- AuCs2F (R-3m, #166): vdW-DF2 lowest optical phonon at the zone centre (negative if imaginary) 49.28 cm⁻¹
- Cs2LiSb (F-43m): DD-RSH-CAM calculated smallest direct gap 1.558 eV